Calculated properties

At the HSE06 on r²SCAN geometries level, an O atom (bonded to 2 In and 1 Zn; to 3 In and 1 Zn without the defect; 3.60 Å from the defect) at interstitial H (charge -1; as a hydroxyl; nearest metals Zn at 2.3 Å, In at 2.6 Å, Zn at 2.9 Å, In at 2.9 Å and Ga at 2.9 Å) in reduced-density amorphous InGaZnO4 (ρ = 5.53 g cm⁻³) (remark: such values missed their lab check; a learned potential made the glass; metals trap two of the electrons, and in HSE06 such forms are almost never as stable as charge +1) shows a NQCC C_Q for ¹⁷O of 4.46 MHz.
At the LAK on r²SCAN geometries level, an O atom (bonded to 1 In, 1 Ga and 1 Zn at 1.80 to 2.08 Å) in amorphous InGaZnO_x (In/Ga/Zn molar ratio 2/2/1) (quenched structure 8, no defects) (remark: such values missed their lab check; a learned potential made the glass) shows a NQCC C_Q for ¹⁷O of 4.80 MHz.
According to LAK on r²SCAN geometries, an O atom (bonded to 2 In and 1 Ga; to 3 In and 1 Ga without the defect; 1.77 Å from the defect) at an O vacancy (charge +2; the missing O was bonded to 3 In and 1 Ga; nearest metals In at 2.1 Å, Ga at 2.1 Å, In at 2.4 Å, In at 2.7 Å and Ga at 3.1 Å) in a-In-Ga-O (cation ratio In:Ga = 2:1) (remark: such values missed their lab check; a learned potential made the glass) has a NQCC C_Q for ¹⁷O of 4.54 MHz.
According to HSE06 on r²SCAN geometries, an O atom (bonded to 3 In and 1 Zn; 3.77 Å from the defect) at an O vacancy (charge 0; the missing O was bonded to 4 In; nearest metals In at 2.2 Å, In at 2.2 Å, In at 2.4 Å, In at 2.4 Å and In at 3.1 Å) in amorphous InGaZnO_x (In/Ga/Zn molar ratio 4/2/3) (remark: such values missed their lab check; a learned potential made the glass) has a NQCC C_Q for ¹⁷O of 4.06 MHz.
According to LAK on r²SCAN geometries, an O atom (bonded to 3 Ga; 2.88 Å from the defect) at interstitial H (charge -1; as H on metal; nearest metals Ga at 1.6 Å, Ga at 1.9 Å, Ga at 2.8 Å, Ga at 2.9 Å and Ga at 2.9 Å) in amorphous Ga2O3 (remark: such values missed their lab check; a learned potential made the glass; usually not the lowest form at this charge) has a NQCC C_Q for ¹⁷O of 5.62 MHz.
At the HSE06 on r²SCAN geometries level, an O atom (bonded to 3 In; 2.92 Å from the defect) at an O vacancy holding one H (charge +1; as H on metal; the missing O was bonded to 4 In; nearest metals In at 2.0 Å, In at 2.5 Å, In at 2.6 Å, In at 3.0 Å and In at 3.7 Å) in amorphous In2O3 (a-In2O3) (remark: such values missed their lab check; a learned potential made the glass) shows a NQCC C_Q for ¹⁷O of 6.00 MHz.
At the r²SCAN with semicore states level, an O atom (bonded to 3 In at 2.04 to 2.11 Å) in amorphous InGaZnO_x (In/Ga/Zn molar ratio 4/1/1) (quenched structure 4, no defects) (remark: such values missed their lab check; a learned potential made the glass) shows a NQCC C_Q for ¹⁷O of 6.06 MHz.
According to r2SCAN, an O atom (bonded to 1 Ga and 3 Zn at 1.90 to 2.03 Å) in amorphous InGaZnO_x (In/Ga/Zn molar ratio 1/1/2) (quenched structure 3, no defects) (remark: such values missed their lab check; a learned potential made the glass) has a NQCC C_Q for ¹⁷O of -1.15 MHz and a ηQ of 0.64.